Calculated properties

Within a mean-field microkinetic model on r²SCAN+rVV10//rev-vdW-DF2 (worse than guessing on published processes), a three-pulse ALD cycle of NiCp2 then O₃ then H₂ depositing Ni thermally on Ni(111) (doses: 10 Pa for 2 s then 100 Pa for 10 s then 100 Pa for 10 s, with 5 s purges) (remark: this model missed its lab check; the model has no sink for the precursor's carbon, so any that stays limits growth; self-limited growth) is found to have a net growth per cycle (GPC) of Ni at 100 °C of 2.4 atoms/nm², a net growth per cycle (GPC) of Ni at 300 °C of 1.7 atoms/nm² and a net growth per cycle (GPC) of Ni at 400 °C of 1.7 atoms/nm².
Within DFT-r2SCAN, an O atom (bonded to 4 In; 3.35 Å from the defect) at interstitial H (charge -1; as H on metal; nearest metals In at 1.7 Å, Zn at 2.2 Å, Ga at 3.0 Å, In at 3.1 Å and In at 3.5 Å) in amorphous multicomponent oxide with In, Ga and Zn cations in a mole ratio of 10:1:1 (remark: such values missed their lab check; a learned potential made the glass; usually not the lowest form at this charge; includes a lasting rearrangement of the glass; the sign means little, as η is near 1) is found to have a ¹⁷O quadrupole coupling constant (C_Q) of 1.28 MHz and a quadrupolar asymmetry parameter η_Q of 0.92.
the gas-phase dissociative ionization e⁻ + ZrCp(NMe2) → ZrCp + NMe2⁺ (rearranged) + 2 e⁻ was studied in B2GP-PLYP-D3(BJ)//ωB97X-D3(BJ) (remark: not checked against measurements; a ground state's spin is unsure), where its thermochemical threshold E_th(0 K) equals 9.75 eV.
antipolar orthorhombic (Pbca) Hf0.5Zr0.5O2 with N on 3.12% of the anion sites and compensating vacancies on 1.56% of the O sites (clamped to the polar phase's (111) plane at 0% biaxial strain, in its own lowest orientation, one quasi-random Hf16Zr16O61N2 cell) was studied in r²SCAN+rVV10, where its mean net Bader charge of Hf equals 2.71 e, its mean net Bader charge of Zr equals 2.68 e, its mean net Bader charge of O equals -1.36 e and its mean net Bader charge of N equals -1.71 e.
gaseous NbF5(thf) (name: pentafluoro(tetrahydrofuran)niobium) was studied in ωB97M-V//ωB97X-D3(BJ), where its contribution of niobium 4d atomic orbitals to the molecular orbital holding the excess electron in the relaxed anion equals 71 %, its contribution of fluorine 2p atomic orbitals to the molecular orbital holding the excess electron in the relaxed anion equals 20 %, its fraction of the excess-electron orbital not spanned by the occupied free-atom shells at the anion equilibrium geometry equals 9 % and its RMS orbital radius of the additional electron in the relaxed negative ion equals 1.3 angstrom.
Within RPBE, an adsorbed Ag monomer on Ru(0001) stretched biaxially by 1.5% (remark: not checked against measurements) is found to have a hopping diffusion barrier E_hop along the lowest-barrier direction of 0.058 eV.
Within LAK with a full core hole on r²SCAN geometries, an O atom (of a hydroxyl; neighbours Zn at 2.06 Å (which has 4 O), In at 2.23 Å (5 O), In at 2.42 Å (6 O); H at 0.978 Å; 0.98 Å from the defect) at interstitial H (charge +1; as a hydroxyl; nearest metals Zn at 2.5 Å, In at 2.7 Å, In at 2.8 Å, In at 3.2 Å and In at 3.2 Å) in amorphous multicomponent oxide with In, Ga and Zn cations in a mole ratio of 2:1:1 (1 eV broadening, energy scale calibrated to ZnO's measured peak) (remark: such values missed their lab check; a learned potential made the glass) is found to have an O K-edge XANES onset energy at σ = 0.25 Mb of 533.26 eV, a center of gravity of the O K-edge absorption from 528 to 548 eV of 539.09 eV and an O K-edge NEXAFS peak energy (sole peak) of 536.7 eV.
Ag on Zn's site next to Na on Zn's site in wurtzite ZnO in P63mc (charge 0, spin 1, about Cs symmetry, nucleus: Ag with 4 O at 2.06 to 2.13 Å, part of the defect and with the most spin) was studied in DD-PBE0 on HSE06 geometries (remark: transition-metal guests' couplings missed their lab check; the orbital term is left out, and may be large), where its ¹⁰⁷Ag dipolar hyperfine coupling T (A_∥ = a_iso + 2T) equals 5.94 MHz.
Within ωB97M-V//ωB97X-D3(BJ), the gas-phase oxidative addition RhCl(PF3) + HBr → RhHBrCl(PF3) (remark: this method missed its lab check on transition metals' reaction enthalpies) is found to have a ΔH_rxn at 298 K of -128.5 kJ/mol, a Gibbs free energy of reaction at 100 °C and 1 bar of -72.6 kJ/mol, a Gibbs free energy of reaction at 200 °C and 1 bar of -57.3 kJ/mol, a Gibbs free energy of reaction at 300 °C and 1 bar of -42.1 kJ/mol and a Gibbs free energy of reaction at 400 °C and 1 bar of -26.9 kJ/mol.
Within DFT-r2SCAN, Pd at the Σ11 (332)[11̄0] symmetric tilt grain boundary in bcc Mo (one solute atom per 0.93 nm²) (remark: only its sign was checked against measurements) is found to have a free-surface minus interface segregation energy per solute atom (Rice-Wang, negative = embrittling), with the most stable site on either fracture surface of -0.28 eV and a change in work of separation per area, solute in the most favourable surface site on either side of the fracture of -0.05 J m-2.
gaseous CuC9H19N2O in the saturated vapor over solid Cu2(C9H19N2O)2 (C9H19N2O has SMILES CCOC(=NC(C)C)[N-]C(C)C) (molecular crystal, space group P21/c, 2 formula units per primitive cell) was studied in rev-vdW-DF2 (remark: this method missed its lab check on differences between like compounds; melting and decomposition are ignored; this method overstates metal-organics' vapor pressures, on average over tenfold; a very soft mode may overstate the entropy and pressure; this functional's sublimation energies depend on the pseudopotentials), where its vapour-phase mole fraction at the temperature where the vapour pressure reaches 1 Torr equals 9.6e-22.
Within rev-vdW-DF2, the reaction 2 MoOCl4(g) + 3 N2H4(g) → Mo2N(s) + 5/2 N2(g) + 8 HCl(g) + 2 H2O(g) (remark: this method missed its lab check, putting depositions too far uphill) is found to have an electronic energy change of the reaction, ΔE of -0.18 eV, a ΔG at 200 °C with each gas at 1 bar of -6.11 eV, a ΔG at 300 °C with each gas at 1 bar of -7.12 eV and a ΔG at 400 °C with each gas at 1 bar of -8.14 eV.
the amorphous phase of Ti₄₈Al₁₂C₄₀ (melt-quenched) was studied in r²SCAN on PBEsol geometries (remark: some light atoms bonded to each other; a learned potential made the glass), where its approximate Ti share of the PDOS at E_F equals 91 %, its approximate Al share of the PDOS at E_F equals 2 % and its approximate C share of the PDOS at E_F equals 7 %.
the aqueous oxidation of the Si-Ge bond of Si(GeH3)3-GeH3 (a cluster model of SiGe) by H2O2 with F⁻ (3 further explicit waters, etchant at 1 mol/L, its parts already together, multistep oxidation) was studied in ωB97M-V/C-PCM//B3LYP-D4 (remark: this method missed its lab check; the change with temperature is unreliable; ωB97M-V's barriers for Ge and SiGe are far above those from measured etch rates), where its common logarithm of the transition-state theory (TST) rate per bond per second with 1 molar pre-associated etchant at 80 °C equals -3.8.
Na on Ga's site in zinc-blende GaAs in F-43m (net spin 0 μB at charge 0 and 1 μB at charge -1) was studied in DFT-r2SCAN (remark: the spin is unsure; may be a broken-symmetry spin state; depends on the cell's size; such energies were too low in their lab check), where its vertical emission energy for radiative capture of an electron by the defect in charge state 0 equals 0.77 eV and its vertical absorption energy for exciting a valence band electron to the defect at charge 0 equals 0.19 eV.
the gas-phase reaction Sc(C5Me5)3 → Sc(C5Me5)2 + C5Me5 was studied in a collision-limit estimate on PBE0-D3(BJ) (remark: not checked against measurements), where its log10 of the upper-bound first-order rate constant (s⁻¹) in the high-pressure limit at 200 °C equals 9.9 and its log10 of the upper-bound first-order rate constant (s⁻¹) in the high-pressure limit at 300 °C equals 12.1.
An I atom (bonded to Ti, and to Hf of the surface; one of 3 alike) of intact adsorbed TiI4 on hydroxylated m-HfO₂(1̄11) with terminal and bridging OH coverages of 2.3 and 2.3 nm⁻² (coverage 0.76 per nm²) was studied in PBEsol ΔSCF on r²SCAN+rVV10 geometries (remark: its lab check passed, but had no case like this; a bond of the surface opens), where its I 3d5/2 BE (vs. E_vac of the adsorbate-free surface, one-point calibration to experiment) equals 624.58 eV.
Within DFT-r2SCAN, Sn substituting for Si neighboring a vacant Si site (SnSi–VSi) in low quartz (silicon(IV) oxide) (net spin 0 μB at charge -2 and 1 μB at charge -3) (remark: the same atoms are lower as another defect; a lower electronic state was found; it has rearranged away from the named sites; one charge is never the lowest (negative U); an unsure charge correction; one vibration describes it poorly; from an extrapolated curve; such values missed their lab check) is found to have a S (q = -3, from the q = -2 geometry) of 46.
Within DFT-r2SCAN, a Zn atom (bonded to 4 O; 2.87 Å from the defect) at interstitial H (charge +1; as a hydroxyl; nearest metals Ga at 2.4 Å, Ga at 2.4 Å, Ga at 2.8 Å, Zn at 2.9 Å and Ga at 3.0 Å) in amorphous multicomponent oxide with In, Ga and Zn cations in a mole ratio of 1:4:1 (remark: such values missed their lab check; a learned potential made the glass) is found to have a ⁶⁷Zn NQCC (C_Q) of 25.3 MHz and a quadrupolar asymmetry parameter η_Q of 0.87.
A free-standing 0.46 nm diameter [10-10] nanowire of Al3Ir in P63/mmc (8 atoms per repeat, as Al6Ir2, 300 K, current along the wire) was studied in PBEsol on rescaled r²SCAN geometries (remark: not checked against measurements; partly reconstructed from the ideal cut), where its G_ball equals 3.34 G₀, its ballistic Landauer conductance per cross-sectional area G/A equals 1.57 ×10¹⁵ S/m², its ratio of ballistic conductance per cross-sectional area to that of the bulk equals 5.92, its CRTA conductivity divided by the bulk value at identical τ equals 5.55 and its majority-spin fraction of the ballistic conductance equals 58 %.
Within PBEsol on r²SCAN geometries, Va_{Ti}-mediated Hf_{Ti} diffusion in tetragonal Ti₂CN in I4₁/amd, no. 141 (an ordered alloy) (remark: not checked against measurements) is found to have a binding energy of the solute–vacancy pair (positive values mean binding) of 0.15 eV.
Within r²SCAN+rVV10, the reaction Cd* + 2 F* + Sn(acac)2(g) → Cd vacancy + CdF(acac)(g) + SnF(acac)(g) at a top Cd atom (originally bonded to 7 F) on CdF₂(111) surface (1.50 nm² cell) (remark: this method missed its lab check on which materials etch) is found to have a net reaction energy per atom removed of 4.18 eV.
Within DD-RSH-CAM, Ga on Ti's site in Pb2ZrTiO6 in R3m (remark: a lower state may be missing; this method missed its lab check) is found to have a transition level (+3/-1) above E_v of 0.66 eV and a transition level (+3/-1) below E_c of 3.76 eV.
An O atom (neighbours Ga at 1.83 Å (which has 4 O), Ga at 1.86 Å (4 O), Zn at 2.03 Å (4 O)) in amorphous Ga-Zn oxide (Ga:Zn = 1:1) (defect-free, quenched sample 6, 1 eV broadening, energy scale calibrated to ZnO's measured peak) was studied in r²SCAN with half a core hole (remark: such values missed their lab check; a learned potential made the glass), where its O K-edge XANES onset energy at σ = 0.25 Mb equals 532.38 eV, its center of gravity of the O K-edge absorption from 528 to 548 eV equals 539.25 eV, its energy of the 1st of 3 peaks in the oxygen K-edge X-ray absorption spectrum equals 536.0 eV, its O K-edge XAS peak position (peak 2 of 3) equals 539.1 eV and its hν at O K-edge XAS peak 3 of 3 equals 547.0 eV.
Within RPBE//r²SCAN+rVV10, the reaction NH3(g) + CH3* → NH2* + CH4(g) (exchange with a surface group; the molecule's H atom bonds to the surface group's C atom, and the rest of the molecule stays on the surface) at a surface Ga atom on biaxially strained GaN(101̄0) (+1.5% in plane, otherwise clean) (a neighbouring N bears H, 1.35 nm² cell) (remark: not checked against measurements) is found to have an activation energy from the adsorbed state of 1.59 eV, a transition-state energy relative to the separated reactants of 0.63 eV and a reverse reaction barrier relative to the adsorbed product state of 0.37 eV.
the splitting of surface-bound SiH₃Cl into adsorbed SiH₃ and one chlorine adatom on the silicon-terminated (112) face of tetragonal WSi₂ precovered with 18.5 tungsten atoms per square nanometer (1.24 nm² cell) was studied in harmonic transition-state theory on r²SCAN+rVV10//rev-vdW-DF2 (remark: the same calculation in rev-vdW-DF2 missed its lab check on clean surfaces' barriers; an adsorbed state may be short-lived; the layer is metastable; no saddle, as the path falls straight to the products; may be too fast, as any rise to the separated fragments isn't counted; a reactant or product has no intact minimum), where its log10 of the reverse rate constant in s⁻¹ at 300 °C, per site at unit coverages equals -2.5.
Within a mean-field microkinetic model on rev-vdW-DF2 (worse than guessing on published processes), the Ir(acac)3/Al(CH₃)₂Cl/H₂ thermal ALD process for IrAl on Al/Ir-terminated IrAl(110) (doses: 10 Pa for 2 s then 100 Pa for 10 s then 100 Pa for 10 s, with 5 s purges, acac: acetylacetonate) (remark: this model missed its lab check; the model has no sink for the precursor's carbon, so any that stays limits growth; some by-products' volatility is assumed; saturation is unsure, as dense layers rebuild the surface; no growth of IrAl; that may be false, as this functional puts deposition too far uphill) is found to have a net growth per cycle (GPC) of Al at 200 °C of 0.024 atoms/nm² and a net growth per cycle (GPC) of Ir at 200 °C of 0.0071 atoms/nm².
substitutional N on an O site near the amorphous HfO₂/amorphous In₃GaZn₂O₈ interface (0.5 Å into the amorphous HfO2 from interface 1, at a site bonded to 2 Hf + 1 In + 1 Zn) was studied in DFT-HSE06 (remark: one site in one model), where its spin-only total magnetic moment of the supercell, charge state +4 equals 1 μ_B, its nearest-neighbour distance of the N atom (N–O), q = +4 equals 1.305 angstrom, its IAO-based partial atomic charge on N at total charge +4 equals 0.11 e and its Hirshfeld spin population of the most spin-polarized atom, N, charge state +4 equals 0.54 μ_B.
polar orthorhombic (Pca21) HfO2 with Sr on 6.25% of the cation sites and compensating vacancies on 3.12% of the O sites (clamped to the polar phase's (001) plane at -2% biaxial strain, in its own lowest orientation, one quasi-random Hf30Sr2O62 cell) was studied in DFT (LDA) (remark: not checked against measurements), where its total energy difference with respect to the Pca2_1 ferroelectric film equals -24.1 meV per formula unit.
Within rev-vdW-DF2//r²SCAN+rVV10, the etch step *OH + *OH → *O + H2O(g) (H2O forming from OH and a neighbouring OH; once the site has reacted with 2 HBr) on bare (110)-oriented rutile SnO₂ surface (1.29 nm² cell) (remark: not checked against measurements; sensitive to the slab's thickness; the initial surface may have a lower form) is found to have a reaction energy (products separated) of 2.18 eV and a reaction energy to the adsorbed final state, before desorption of 1.46 eV.
diffusion of the pair of substitutional C and a vacancy on N sites along the (10-12) twin boundary in WC-type TaN was studied in DFT-r2SCAN (remark: not checked against measurements), where its [12̄10] migration barrier equals 3.40 eV, its [101̄1̄] migration barrier equals 4.43 eV, its minimum migration barrier over directions, relative to the bulk value equals -1.16 eV and its migration barrier in the easiest direction minus the bulk's, plus the segregation energy equals -2.81 eV.
Within DFT-r2SCAN, P bound to the Ti vacancy in orthorhombic titanium monosilicide (TiSi) in Pnma, no. 62 (P next to 2 Si and 6 Ti, one Si atom moved from its own site to a site of Ti) is found to have a partial charge on phosphorus from Bader analysis of -1.70 e and a P Bader volume of 19.7 Å^3.